## BaPd4BiP2 (space group P4/mmm)
LDA results
density of states within about 0.4 eV of the Fermi energy: 0.618 states/eV per atom

## TiCu9In2 (space group C2/m, monoclinic), Cu_In×, 36-atom cell
LDA results
density of states within about 0.4 eV of the Fermi energy: 0.530 states/eV per atom

## NaCu3V4O12 (space group Im-3), Cd substituting for Cu, 1 in 6
r2SCAN results
remark: doubtful: the cells may differ in a second way, such as a distortion that only some of them made, so their differences needn't come from the stated change
density of states within about 0.4 eV of the Fermi energy: 0.311 states/eV per atom

## AgGaSe2 (space group P-4m2, tetragonal), Ag_Se×, 32-atom cell, from the pure elements
PBEsol results
formation energy: 2.5 eV

## Hf3O(11-20) surface (space group P6_322, hexagonal), 5.5 Å film
r2SCAN results
electron work function: 3.2 eV

## CdBr2 (space group P6_3mc, hexagonal)
GW (G₀W₀@r²SCAN) results
calculated direct band gap: 4.762 eV
observed: CdBr2 (R-3m): band gap = 4.5 eV

## HfPt6Ga (space group P4/mmm, tetragonal), Ga_Pt× (next to 4 Hf and 8 Pt), 32-atom cell, from the pure elements
rev-vdW-DF2 results
remark: doubtful: it includes the strain energy of another functional's geometry
formation energy: 0.3 eV

## Co2AlSi2 (space group P-3m1, trigonal), In_Si, 1 in 18
LDA results
remark: doubtful: it includes the strain energy of another functional's geometry
substitutional energy: 1.9 eV

## CoSn, (10-10) film, about 10 Å thick, with Si for the outermost Sn
vdW-DF-C09 results
density of states within about 0.2 eV of the Fermi energy: 0.969 states/eV per atom
spin polarization around the Fermi energy: -32.19 %
largest on-site spin moment: 0.375 μ_B

## HHgOF (space group P2_12_12_1, orthorhombic), Br_O, 1 in 8
LDA results
remark: doubtful: it includes the strain energy of another functional's geometry
substitutional energy: 1.9 eV

## RbNbCl6(11-20) surface (space group R-3m, rhombohedral), 19.2 Å film
HSE06 results
mean nearest-neighbor separation: 2.487 Å
distance between the top and bottom atomic planes of the slab: 18.32 Å
shortest interatomic distance: 2.326 Å

## Sr2Cu2SSeF2 (space group P4mm), neutral Cu-on-Se antisite, 32-atom cell
r2SCAN results
remark: doubtful
calculated widest gap in the density of states around EF: 1.069 eV